DFT results

## Ag2CuGaSe4 (I-4)
r2SCAN results
Ag-4d N(EF) per eV per Ag atom: 0.45
Cu-3d N(EF) per eV per Cu atom: 0.96
Ga-4s N(EF) per eV per Ga atom: 0.012
Ga-4p N(EF) per eV per Ga atom: 0.054
Se-4p N(EF) per eV per Se atom: 1.15

## Ti2MnCo3 (Cmmm)
r2SCAN results
Ti-3d N(EF) per eV per Ti atom: 0.40
Mn-3d N(EF) per eV per Mn atom: 0.14
Co-3d N(EF) per eV per Co atom: 0.12

## Pd6In2B (P4/mmm)
r2SCAN results
Pd-4d N(EF) per eV per Pd atom: 0.30
In-5s N(EF) per eV per In atom: 0.030
In-5p N(EF) per eV per In atom: 0.45
B-2p N(EF) per eV per B atom: 0.31

## Co5Ir3 (Cmmm)
r2SCAN results
Co-3d N(EF) per eV per Co atom: 0.79
Ir-5d N(EF) per eV per Ir atom: 0.67

## Ba4GaI2Br (P2/m)
r2SCAN+rVV10 results
Ba-5d N(EF) per eV per Ba atom: 0.51
Ga-4s N(EF) per eV per Ga atom: 0.003
Ga-4p N(EF) per eV per Ga atom: 0.69
I-5p N(EF) per eV per I atom: 0.023
Br-4p N(EF) per eV per Br atom: 0.015

## VRh5Al4 (P4/mmm)
r2SCAN results
V-3d N(EF) per eV per V atom: 1.09
Rh-4d N(EF) per eV per Rh atom: 0.36
Al-3p N(EF) per eV per Al atom: 0.10

## BaAm2S4 (Pnma)
r2SCAN+rVV10 results
Ba-5d N(EF) per eV per Ba atom: 0.066
Am-6d N(EF) per eV per Am atom: 0.064
Am-5f N(EF) per eV per Am atom: 1.29
S-3p N(EF) per eV per S atom: 0.18

## Tl2UPuS4 (P2/m)
r2SCAN+rVV10 results
Tl-6s N(EF) per eV per Tl atom: 0.001
Tl-6p N(EF) per eV per Tl atom: 0.039
U-6d N(EF) per eV per U atom: 0.15
U-5f N(EF) per eV per U atom: 0.49
Pu-6d N(EF) per eV per Pu atom: 0.071
Pu-5f N(EF) per eV per Pu atom: 1.64

## Hf2Ni3AuAl2 (P3m1)
r2SCAN results
Hf-5d N(EF) per eV per Hf atom: 0.37
Ni-3d N(EF) per eV per Ni atom: 0.17
Au-5d N(EF) per eV per Au atom: 0.041
Al-3p N(EF) per eV per Al atom: 0.15

## Ca3Pt2Sb3 (Cmcm)
r2SCAN results
Ca-3d N(EF) per eV per Ca atom: 0.16
Pt-5d N(EF) per eV per Pt atom: 0.23
Sb-5s N(EF) per eV per Sb atom: 0.024
Sb-5p N(EF) per eV per Sb atom: 0.29

## Ho2Ni2Al (Immm)
r2SCAN results
Ho-5d N(EF) per eV per Ho atom: 0.50
Ni-3d N(EF) per eV per Ni atom: 0.44
Al-3p N(EF) per eV per Al atom: 0.60

## FeAu2 (C2/m)
r2SCAN results
Fe-3d N(EF) per eV per Fe atom: 0.72
Au-5d N(EF) per eV per Au atom: 0.098

## CaNb4Se8 (C2/m)
r2SCAN results
Ca-3d N(EF) per eV per Ca atom: 0.011
Nb-4d N(EF) per eV per Nb atom: 0.14
Se-4p N(EF) per eV per Se atom: 0.020

## Mg2Ag5Al5 (Pmmm)
r2SCAN results
Ag-4d N(EF) per eV per Ag atom: 0.052
Al-3p N(EF) per eV per Al atom: 0.37

## La6AuIn3 (Pnnm)
r2SCAN results
La-5d N(EF) per eV per La atom: 0.61
La-4f N(EF) per eV per La atom: 0.10
Au-5d N(EF) per eV per Au atom: 0.038
In-5s N(EF) per eV per In atom: 0.015
In-5p N(EF) per eV per In atom: 0.50

## Zr3SnB (Cmcm)
r2SCAN results
Zr-4d N(EF) per eV per Zr atom: 0.73
Sn-5s N(EF) per eV per Sn atom: 0.011
Sn-5p N(EF) per eV per Sn atom: 0.16
B-2p N(EF) per eV per B atom: 0.13

## Hf2Ir3Zn2 (C2/m)
r2SCAN results
Hf-5d N(EF) per eV per Hf atom: 0.43
Ir-5d N(EF) per eV per Ir atom: 0.32
Zn-3d N(EF) per eV per Zn atom: 0.012

## Sr2InGe2 (P4/mbm)
r2SCAN results
Sr-4d N(EF) per eV per Sr atom: 0.39
In-5s N(EF) per eV per In atom: 0.095
In-5p N(EF) per eV per In atom: 0.29
Ge-4s N(EF) per eV per Ge atom: 0.027
Ge-4p N(EF) per eV per Ge atom: 0.42

## Bi5Al2O12 (C2/m)
r2SCAN results
Bi-6s N(EF) per eV per Bi atom: 0.23
Bi-6p N(EF) per eV per Bi atom: 0.036
Al-3p N(EF) per eV per Al atom: 0.007
O-2p N(EF) per eV per O atom: 0.36

## La2PdCuGe2 (P-6m2)
r2SCAN results
La-5d N(EF) per eV per La atom: 0.32
La-4f N(EF) per eV per La atom: 0.058
Pd-4d N(EF) per eV per Pd atom: 0.19
Cu-3d N(EF) per eV per Cu atom: 0.12
Ge-4s N(EF) per eV per Ge atom: 0.010
Ge-4p N(EF) per eV per Ge atom: 0.48

## SrCaCu3 (Cmcm)
r2SCAN results
Sr-4d N(EF) per eV per Sr atom: 0.44
Ca-3d N(EF) per eV per Ca atom: 0.44
Cu-3d N(EF) per eV per Cu atom: 0.061

## CaYbPBr (R3m)
r2SCAN+rVV10 results
Ca-3d N(EF) per eV per Ca atom: 0.014
Yb-5d N(EF) per eV per Yb atom: 0.014
Yb-4f N(EF) per eV per Yb atom: 1.72
P-3p N(EF) per eV per P atom: 0.011
Br-4p N(EF) per eV per Br atom: 0.003

## BaHgPuTe3 (P21/m)
r2SCAN+rVV10 results
Ba-5d N(EF) per eV per Ba atom: 0.066
Hg-5d N(EF) per eV per Hg atom: 0.014
Pu-6d N(EF) per eV per Pu atom: 0.049
Pu-5f N(EF) per eV per Pu atom: 0.20
Te-5s N(EF) per eV per Te atom: 0.002
Te-5p N(EF) per eV per Te atom: 0.21

## Ti3FeAl3Si2 (P-62m)
r2SCAN results
Ti-3d N(EF) per eV per Ti atom: 1.28
Fe-3d N(EF) per eV per Fe atom: 0.52
Al-3p N(EF) per eV per Al atom: 0.13
Si-3p N(EF) per eV per Si atom: 0.061

## Sr8Mg2Ga (C2/m)
r2SCAN results
Sr-4d N(EF) per eV per Sr atom: 0.65
Ga-4s N(EF) per eV per Ga atom: 0.020
Ga-4p N(EF) per eV per Ga atom: 0.49

## Y3ZrIr4 (P4/mmm)
r2SCAN results
Y-4d N(EF) per eV per Y atom: 0.19
Zr-4d N(EF) per eV per Zr atom: 0.45
Ir-5d N(EF) per eV per Ir atom: 0.41

## Sr2Rh5Cu12 (R-3m)
r2SCAN results
Sr-4d N(EF) per eV per Sr atom: 0.23
Rh-4d N(EF) per eV per Rh atom: 1.02
Cu-3d N(EF) per eV per Cu atom: 0.12

## Fe2Al (Cmcm)
r2SCAN results
Fe-3d N(EF) per eV per Fe atom: 0.48
Al-3p N(EF) per eV per Al atom: 0.22

## Zr2Cu4GaAl (P-3m1)
r2SCAN results
Zr-4d N(EF) per eV per Zr atom: 0.80
Cu-3d N(EF) per eV per Cu atom: 0.11
Ga-4s N(EF) per eV per Ga atom: 0.014
Ga-4p N(EF) per eV per Ga atom: 0.34
Al-3p N(EF) per eV per Al atom: 0.39

## Nb3Fe4B7 (Cmcm)
r2SCAN results
Nb-4d N(EF) per eV per Nb atom: 0.40
Fe-3d N(EF) per eV per Fe atom: 0.61
B-2p N(EF) per eV per B atom: 0.077

## Sc6Rh5Al (Immm)
r2SCAN results
Sc-3d N(EF) per eV per Sc atom: 0.27
Rh-4d N(EF) per eV per Rh atom: 0.32
Al-3p N(EF) per eV per Al atom: 0.39

## Ni21Sn2P6 (Fm-3m)
r2SCAN results
Ni-3d N(EF) per eV per Ni atom: 0.23
Sn-5s N(EF) per eV per Sn atom: 0.051
Sn-5p N(EF) per eV per Sn atom: 0.30
P-3p N(EF) per eV per P atom: 0.089